Compound	Symmetry	Case	Theory	Remark	Result
a Si vacancy near the interface of HfO2/SiO2 on Si0.5Ge0.5(001) strained to Si	-	7.4 Å into the Si0.5Ge0.5 from interface 1, the upper (001) face of Si0.5Ge0.5 against SiO2, at a site bonded to 4 Si, Fermi level at the VBM of Si0.5Ge0.5, against Si	HSE06	one site in one model; the defect moves or rebonds away from this site; its rebonding leaves an atom further out short of a bond; not converged with the cell's size; not checked against measurements	defect formation energy E_f for q = +1 2.78 eV
α-quartz SiO2	P3221	fluorine-sulfur pair (F_i–S_O), charge 0, spin 1/2, about C1 symmetry, nucleus: F with 1 Si at 1.60 Å, part of the defect, 4.23 Å from the atom with the most spin	r2SCAN on HSE06 geometries	-	local spin population from Voronoi analysis 0.001 electrons
bare Ni(111)	-	ordered monolayer of the alkyne C12H5F17 (R-C≡CH → RCC* + ½ H2, R = 1H,1H,2H,2H-perfluorodecyl), 3.21 molecules per nm², 1 per cell	r2SCAN+rVV10 on rev-vdW-DF2 geometries	not checked against measurements	energy of reaction per attached molecule starting from the unfunctionalised substrate and the gas (negative if downhill) -2.99 eV; Φ_bare 5.02 eV
CdTe	-	carbon substituting for cadmium (C_Cd), chemical potentials referenced to the elemental phases	HSE06	not checked against measurements	formation energy (EF = Eg/2) 6.39 eV; thermodynamically stable charge state at EF = E_VBM + Eg/2 0.00 e; E_f(q = +2, EF = E_VBM) 5.28 eV; E_f(q = +1, EF = E_VBM) 5.73 eV; E_f(q = 0, EF = E_VBM) 6.39 eV
iodine adatom on fluorine-precovered iridium (111) (11.6 × 10¹⁴ F atoms/cm²)	-	supercell area of 1.03 nm²	r2SCAN+rVV10//rev-vdW-DF2	the same calculation in rev-vdW-DF2 missed its lab check on clean surfaces	adsorption energy E_ads (negative = bound) -3.89 eV; shift in adsorption energy vs. the clean surface (positive if weaker) -0.54 eV
V_Ge close to the interface between pseudomorphic Ge and Si(001)	-	0.7 Å into the Ge from interface 1, at a site bonded to 2 Ge + 2 Si	HISS	one site in one model; shallow levels aren't counted	stable charge state at the Ge VBM 0.00 e; stable charge state with the Fermi level at the conduction band minimum of Ge -2 e
amorphous In-Ga-Zn oxide (In:Ga:Zn = 3:1:2)	-	Ga atom (bonded to 4 O; 2.35 Å from the defect) at two interstitial H from a split H2 (charge 0; as one H on metal and a hydroxyl; the metals nearest to either H are Zn at 1.6 Å, Zn at 1.9 Å, Ga at 2.3 Å, Zn at 2.5 Å and In at 2.7 Å)	HSE06 on r2SCAN geometries	such values missed their lab check; a learned potential made the glass; includes a lasting rearrangement of the glass	nuclear quadrupole coupling constant C_Q of ⁷¹Ga -23.6 MHz
bare (10-10) surface of GaN	-	band of the antisymmetric deformation of CH3 bonded to N (the higher in wavenumber of 2 such; 2 modes per cell) at the reacting site after the step SiMe3(NMe2) → SiMe3* + NMe2*, 1.0 nm² surface cell	GGA-PBEsol	not checked against measurements; the product may have lower forms; rough, from few k-points	IR intensity per cell summed over both in-plane directions 14 km/mol